Within HSE06 ΔSCF on r²SCAN+rVV10 geometries, an N atom (in C11H22HfN3; bonded to 2 C and Hf, and to Si of the surface; one of 2 alike) of reacted HfCp(NMe2)3 (split into C11H22HfN3 (on N and Si) and H (on N)) on bare (0001) face of beta-Si3N4 (surface concentration Γ = 0.67 nm⁻²) (remark: its lab check passed, but had no case like this; the surface is metastable, as it has a lower form; other products may be lower) is found to have a N 1s BE (vs. E_vac of the adsorbate-free surface, one-point calibration to experiment) of 404.69 eV and a nitrogen 1s core-electron binding energy shift (ΔCEBE) from the same level in the substrate of 2.03 eV.